First-principles data

At the r2SCAN level, an O atom (of a hydroxyl; neighbours In at 2.08 Å (which has 6 O), In at 2.16 Å (5 O); H at 0.981 Å; 0.98 Å from the defect) at interstitial H (charge -1; as a hydroxyl; nearest metals Ga at 2.4 Å, Ga at 2.4 Å, In at 2.6 Å, In at 2.7 Å and In at 2.9 Å) in amorphous InGaZnO4 (cooled at 3 K/ps) (remark: not checked against measurements; a learned potential made the glass; metals trap two of the electrons, and in HSE06 such forms are almost never as stable as charge +1; without the cell's charged background, about 0.2 eV higher per unit of positive charge; with the core hole its sign may differ) shows an initial-state O 1s binding-energy shift (relative to its element's mean in the defect-free film) of 0.33 eV and an initial-state O 1s binding-energy shift (relative to the same atom without the defect) of 1.04 eV.